DFT results

Formula	Case	Functional	Effective coordination of Al atoms	Mean bond distance of Al to its bonded neighbours [Å]	Effective coordination of Si atoms	Mean bond distance of Si to its bonded neighbours [Å]	Effective coordination of C atoms	Mean bond distance of C to its bonded neighbours [Å]
zinc-blende AlN co-doped with 8.33% Si on the cation sublattice and 8.33% C on the anion sublattice	stress-free, Al44Si4C4N44 SQS supercell, one configuration	r2SCAN+rVV10	4.0	1.897	4.0	1.814	3.9	1.883